Computed values

Task: estimate the HISS result for a missing aluminum atom near the interface of Al0.25Ga0.75N coherently grown on GaN(0001) (6.1 Å inside Al0.25Ga0.75N, measured from interface 2 with the N-polar (000-1) face of GaN, bonded to 4 N) (remark: one site in one model; a metastable level in HSE06; a broken-symmetry spin state; the same calculation in HSE06 missed its lab check).
Answer: thermodynamic charge-state transition energy (+1/0) from the valence band top of GaN 1.37 eV

Task: estimate the hybrid DFT (HSE06) result for Ir incorporated on the Al sublattice (Ir_Al) in AlN (charge -2, spin 1, about C3v symmetry, nucleus: N with 4 Al at 1.87 to 1.92 Å, 3.44 Å from the atom with the most spin, mean of 6 alike).
Answer: p-projected spin magnetization within the atom's PAW sphere 0.004 electrons

Task: estimate the r2SCAN+rVV10 result for initially clean ZrN(100) after adsorption of 9.5 Cl atoms per nm² (surface unit cell of 0.84 nm²).
Answer: work function (WF) 5.96 eV and work function change relative to the unmodified surface 3.68 eV

Task: estimate the r2SCAN+rVV10 on rev-vdW-DF2 geometries result for an ordered monolayer of the phosphonic acid C11H25O3P (R-PO(OH)2 → RPO3H* + ½ H2, R = undecyl) on uncoated NiAl(110) substrate (remark: not checked against measurements; a small difference, which magnifies errors).
Answer: grafting energy per additional molecule between grafting densities of 3.46 and 4.33 nm⁻² (negative = favourable) -3.8 eV

Task: estimate the PBE0-D3(BJ)/SMD//B3LYP-D4 result for wet-chemical Ge-Si bond oxidation in SiGe (Ge(OH)3-SiH3 cluster) by aqueous H2O2 containing HCl (3 more explicit waters, c(etchant) = 1 mol/L, etchant preassembled, oxidation in multiple steps) (remark: this method missed its lab check).
Answer: Gibbs free energy of association of the separated reactants into the reactant complex at 25 °C 5.2 kJ/mol, Gibbs energy of the first intermediate relative to the separated reactants (with the bond broken and nothing in its place, 25 °C) -15.7 kJ/mol, ΔG(TS2) vs. separated reactants (Si–O formation, 2 H transfers, 25 °C) 24.8 kJ/mol, Gibbs free energy of the second intermediate (bond cleaved, nothing in its place) relative to the separated reactants at 25 °C 8.3 kJ/mol, G(Int3) − G(separated reactants), bond broken, nothing in its place, 25 °C -18.0 kJ/mol and Gibbs energy of the fourth transition state relative to the separated reactants (Ge-O forms, O-O breaks and 2 H transfers, 25 °C) 36.4 kJ/mol

Q: What does r2SCAN ΔSCF on r2SCAN+rVV10 geometries give for an O atom (in C3H9O5Si; bonded to O and C) of the adsorbed product of the step O-SiMe(OMe)2* + O3 → O-Si(OMe)2(OOOMe)* (earlier: SiMe(OMe)3 binds at O-H and loses OMe as MeOH) on α-cristobalite SiO2(101) with 4.9 single silanols per nm² (coverage 0.61 per nm²) (remark: its lab check passed, but had no case like this; the product may have lower forms)?
A: The initial-state part of BE(O 1s) − BE(substrate O 1s) is 2.13 eV.

Task: estimate the rev-vdW-DF2 result for inward diffusion of Si at the Nb(110) surface (1.6 Si atoms/nm², from its most stable site on the surface to that 2.15 to 4.3 Å deep) (remark: not checked against measurements; a lower route may have been missed; the saddle leads to a state with a displaced host atom).
Answer: overall energy barrier without zero-point correction 3.53 eV, ΔZPE‡ 0.01 eV and preexponential factor A at 300 °C 2.3e+12 s⁻¹

Q: What does r2SCAN with HSE06 band edges give for Ag incorporated on the In sublattice (Ag_In) in InN (remark: a further charge may be stable; this method missed its lab check)?
A: The lowest stable charge state is 0.00 e.

Task: estimate the rev-vdW-DF2 result for the reaction Ru(hfac)2(CO)2* → Ru(hfac)(CO)2* + hfac* on Ru(0001) precovered with 15.7 Zn per nm² (1.59 nm² cell, hfac: hexafluoroacetylacetonate) (remark: DFT didn't follow the whole path).
Answer: stretched Ru-O bond length in the TS geometry (bond breaking) 2.09 Å, ν_imag of the transition state (magnitude, slab frozen) 53 1/cm, total net Bader charge of the adsorbed species in the TS geometry -0.58 e and zero-point energy contribution to the forward activation barrier -0.09 eV

Task: estimate the ωB97M-V/SMD//B3LYP-D4 result for the aqueous reaction H2O2 + Sn(OH)(OSnOH) → Sn(OH)(OOH) + Sn(OH)2 (undissociated molecules at 1 mol/L in pure water, no explicit solvent) (remark: checked against only a few measurements).
Answer: free energy of reaction ΔG_r (T = 25 °C) -3.2 kJ/mol and change in electronic energy on reaction 5.8 kJ/mol

Task: estimate the HSE06 ΔSCF on r2SCAN+rVV10 geometries result for a surface O atom (bonded to Ga, and to W of the adsorbate; 0.7 Å above the adsorbate-free surface's top heavy atom) beside reacted WF6 (split into F5W (on Ga and O) and F (on Ga)) on pristine β-Ga2O3(010) (adsorption density 0.73 nm⁻²) (remark: its lab check passed, but had no case like this; the surface is metastable, as it has a lower form; other products may be lower).
Answer: BE(O 1s) relative to E_vac of the surface prior to adsorption (single-line experimental calibration) 537.45 eV and O 1s BE shift from the substrate signal 1.16 eV

Q: What does r2SCAN on HSE06 geometries give for F incorporated on the O sublattice (F_O) in zircon-type ZrSiO4 (charge 0, spin 1/2, about Cs symmetry, nucleus: Zr with 7 O at 2.12 to 2.34 Å, with the most spin) (remark: this charge is never the stable one)?
A: The Voronoi spin population of the atom is 0.611 electrons.

Q: What does r2SCAN+rVV10 give for the reaction Zr-O + H2S → Zr-SH + H-O of one molecule with one Zr-O bond in ZrO2 (amorphous) (one typical bond, r = 2.18 Å, θ(Zr–O–Zr) = 102°/103° to it, nearest neighbors of attacked Zr: 7 O, of leaving O: 3 Zr) (remark: a learned potential made the glass; other bonds change too)?
A: The ΔE_ZPE (free gas + empty glass → pre-reactive complex) is 0.18 eV.

Task: estimate the r2SCAN on r2SCAN+rVV10 geometries result for a substrate-free Hf0.5Zr0.5O2 film with a thickness of 6 cation layers, cut parallel to the (111) plane of the polar Pca21 crystal (polar axis c, Hf and Zr in alternate planes, 1×2 cell, with 2 × (OH⁻ added on the positive face and H⁺ added on the negative face), doped with 1 Si for Hf per 91 Å² cell, dopants in the outermost cation layer at the polarization's positive face) (remark: the same calculation in r2SCAN+rVV10 missed its lab check; includes a lasting rearrangement of the host).
Answer: segregation energy E_seg with respect to the middle of the film (negative values favor segregation) -1.554 eV per Si

Q: What does r2SCAN + one-dimensional multiphonon theory with HSE06 coupling give for a Pt–Bi defect pair (Pt_Si–Bi_Si) in Si (spin magnetic moments of 1 and 0 μB in charge states 0 and -1, respectively, metastable in charge state -1) (remark: the spin is unsure; other routes probably dominate; such values missed their lab check badly, and real capture can be far faster)?
A: The direct multiphonon electron capture cross-section at 300 K, charge state 0 is 3.2e-15 cm².

Q: What does DD-r2SCAN give for a vacancy–Zn defect pair (Va_O–Zn_Cu) in cuprite Cu2O (lowest-energy configuration for each charge state) (remark: not checked against measurements)?
A: The lowest eigenvalue of the elastic dipole tensor in charge state -1, with the Fermi level at the VBM (positive for lattice expansion) is -11.9 eV, the middle of the three eigenvalues of the elastic dipole P, charge state q = -1, Fermi level pinned at the VBM, P > 0 for expansion is -10.9 eV and the largest eigenvalue of the defect force-dipole tensor at charge -1, with the Fermi level at the valence band edge (positive when the defect expands the lattice) is -9.5 eV.

Task: estimate the RPBE on r2SCAN geometries result for Si diffusion by exchange with a vacancy in Mo2C (No. 60) (substituting for Mo, with an Mo vacancy partner, cell setting a < c < b, rich conditions bounded by the elemental phases or by spontaneous vacancy formation, other compounds neglected) (remark: the same calculation in r2SCAN missed its lab check; diffusion in real samples may be far faster).
Answer: activation energy of diffusion with equilibrium vacancies, Mo-rich 4.57 eV and activation energy of diffusion with equilibrium vacancies, C-rich 4.29 eV

Task: estimate the hybrid DFT (HSE06) result for substitutional Cu (Cu_Ge) in Ge (at the measured lattice, charge -1, spin 1, about C3v symmetry, nucleus: Ge with 4 Ge at 2.45 to 2.46 Å, 6.15 Å from the atom with the most spin, mean of 6 alike) (remark: the ground state is unsure; probably depends on the cell's size; sensitive to the k-mesh).
Answer: Voronoi spin population of the atom 0.034 electrons, local s-channel spin population (PAW-sphere projection) 0.002 electrons, p-projected spin magnetization within the atom's PAW sphere 0.020 electrons and integrated d spin density inside the atomic PAW sphere 0.001 electrons

Q: What does HISS give for V_O+F near the SiO2/4H-SiC polar-face interfaces (depth 5.0 Å from interface 1 into amorphous SiO2, 4H-SiC Si face (0001)) (remark: one site in one model; shallow levels aren't counted)?
A: The favored charge state with the Fermi energy at the 4H-SiC VBM is 1 e and the stable charge state at the CBM of 4H-SiC is 0.00 e.

Q: What does HSE06 on r2SCAN geometries give for an O atom (bonded to 3 In; 3.83 Å from the defect) at an O vacancy (charge +2; the missing O was bonded to 4 In; nearest metals In at 2.2 Å, In at 2.6 Å, In at 2.7 Å, In at 2.8 Å and In at 3.6 Å) in a-In2O3 (remark: such values missed their lab check; a learned potential made the glass; includes a lasting rearrangement of the glass)?
A: The ¹⁷O C_Q is 5.78 MHz.

Q: What does r2SCAN+rVV10 give for a Pca2_1 Hf0.5Zr0.5O2(111) ferroelectric capacitor with Pt(111) electrodes under short-circuit boundary conditions (6 cation planes thick, ordered alloy, fcc Pt strained to fit the film, abrupt single-domain model, polarization counted from cubic fluorite, with La in place of all the outermost cations and 1/2 O removed for each outermost cation at its top interface, polarized away from the top interface, at the interface that the polarization points toward) (remark: not checked against measurements)?
A: The d(outermost film cations–first electrode plane) is 2.79 Å, the interface-plane rumpling on the electrode side is 0.31 Å, the QTAIM charge per unit area on the closer half of the electrode is -1.39 e/nm², the mean Bader charge q_Bader of the film's outermost O is -1.22 e and the maximum vertical offset Δz of the film's O from its outermost cations (positive toward the electrode) is 0.85 Å.

Q: What does HSE06 on r2SCAN geometries give for an O atom (bonded to 2 In and 1 Ga; 3.66 Å from the defect) at an O vacancy (charge +2; the missing O was bonded to 2 In and 1 Ga; nearest metals Ga at 2.1 Å, In at 2.2 Å, In at 2.3 Å, In at 3.1 Å and Zn at 3.4 Å) in a-In–Ga–Zn–O with cation ratio In:Ga:Zn = 3:1:1 (remark: such values missed their lab check; a learned potential made the glass)?
A: The ¹⁷O C_Q is 6.49 MHz.

Task: estimate the RPBE//rev-vdW-DF2 result for the reaction Ti(C6H6)2(g) + 6 Al(CH3)2Cl(g) + 9/2 H2(g) → Al3Ti(s) + 3 Al(CH3)Cl2(g) + 2 C6H6(g) + 9 CH4(g) (remark: this method missed its lab check, putting depositions too far uphill).
Answer: electronic energy change of the reaction, ΔE -7.78 eV, Δ_rG at 200 °C, p_i = 1 bar for every gas -7.50 eV, Δ_rG at 300 °C, p_i = 1 bar for every gas -7.59 eV and Δ_rG at 400 °C, p_i = 1 bar for every gas -7.66 eV

Q: What does r2SCAN-D4/SMD//B3LYP-D4 give for H3PO4-mediated Si–N bond breaking with H3O⁺ participation in the Si(NHSiH3)F2-NHSiH3 cluster model of SiN_x in aqueous media (1 M pre-complexed etchant, +3 explicit H2O, associative route) (remark: this method missed its lab check; ωB97M-V's Si-N barriers are far below those from measured etch rates)?
A: The Gibbs free energy barrier at 25 °C (largest rise from the reactants or any preceding minimum) is 51.9 kJ/mol and the log10 k (Eyring, per bond, k in s⁻¹, 25 °C, 1 M preassociated etchant) is 3.7.

Task: estimate the DFT (r2SCAN) result for interstitial C next to a vacancy of Ru in Ru2Al3 (I4/mmm) (remark: not checked against measurements; a lower pair with a displaced host atom isn't counted; only metastable, as the same atoms are lower as a pair).
Answer: formation energy relative to the most stable C site in the extreme Ru-rich limit, where a native defect has zero formation energy 3.60 eV, formation energy relative to the most stable C site in the extreme Al-rich limit, where a native defect has zero formation energy 0.87 eV and formation energy relative to the most stable C site, at the midpoint of the chemical potential range 1.93 eV

Task: estimate the DFT (r2SCAN) result for an O vacancy in the near-interface region of Al-doped HfO2/SiO2 on Si(001) (0.2 Å into the amorphous HfO2 from interface 3, the second interface of SiO2 with HfO2, total charge +1, reaction: H in the O vacancy → the vacancy + H on a nearby anion) (remark: one path at one site in one model; an end point may not be fully relaxed; the products have a lower arrangement; only H's modes are counted; not checked against measurements).
Answer: vibrational zero-point term in the forward activation barrier for ¹H -0.083 eV, zero-point energy contribution to the forward reaction barrier for deuterium -0.059 eV, zero-point vibrational energy correction to the reverse activation barrier, ordinary hydrogen (¹H) -0.158 eV, zero-point vibrational energy correction to the reverse activation barrier, deuterium isotope -0.112 eV, ZPE correction to the reaction energy (H) 0.075 eV and ΔZPE of reaction for D 0.053 eV

Q: What does harmonic transition-state theory on rev-vdW-DF2 give for the reaction SiH4* → SiH3* + H* on Si-terminated PtSi(011) (axes b < a < c) precovered with 10.1 F per nm² (1.58 nm² cell) (remark: this method missed its lab check on clean surfaces' barriers; the layer has a lower arrangement that the search missed; the surface itself rearranges; counts from the reactant's rearranged layer; the top may be too high, as its layer is in a higher form than the reactant's; may include a further rebuilding of the surface; the barrier may be too low, as DFT didn't follow the whole path)?
A: The log10 of the reactive sticking probability at 300 °C, assuming no blocking by the layer is -9.6.

Q: What does rev-vdW-DF2 on r2SCAN+rVV10 geometries give for the reaction Nb-O + H2 → Nb-H + H-O of one molecule with one Nb-O bond in Nb2O5 (amorphous) (mean from a sample of 3 typical bonds) (remark: the same calculation in r2SCAN+rVV10 missed its lab check on reaction energies; a learned potential made the glass; the search is unsure in glasses with a metal; reducing the cations instead may be far more favourable; at some sites the attacked bond doesn't fully break)?
A: The product-state energy with the free molecule plus empty glass as the zero of energy (negative = more stable) is 1.14 eV.

Q: What does DFT (r2SCAN) give for Na segregated at the Σ5 (310)[001] symmetric tilt grain boundary in bcc Mo (Γ = 1/0.78 atoms/nm²) (remark: not checked against measurements)?
A: The solute segregation energy at the fracture surface, lowest-energy site of both surfaces, relative to a substitutional site in bulk Mo (negative means attraction to the surface) is -4.18 eV.

Q: What does r2SCAN-D4//ωB97X-D3(BJ) give for AlF2I + HI → AlFI2 + HF (gas-phase protonolysis)?
A: The enthalpy of reaction at 298 K is 38.8 kJ/mol.

Task: estimate the r2SCAN-D4//ωB97X-D3(BJ) result for the product complex (PC) for Ir(OH)2F4 + H2O → Ir(OH)3F3 + HF (protolysis, gas phase) (spin-3/2 state) (remark: not checked against measurements; strong spin-orbit coupling is left out).
Answer: enthalpy change from the free reactants at 298 K -56.8 kJ/mol

Q: What does HSE06 on r2SCAN geometries give for an In atom (bonded to 7 O; 3.94 Å from the defect) at an O vacancy (charge +2; the missing O was bonded to 4 In; nearest metals In at 2.3 Å, In at 2.3 Å, In at 2.5 Å, In at 2.7 Å and Ga at 3.8 Å) in In-Ga-O in the amorphous phase (In:Ga at. ratio 2:1) (remark: such values missed their lab check, which had only other elements; a learned potential made the glass)?
A: The ¹¹⁵In C_Q is -279 MHz.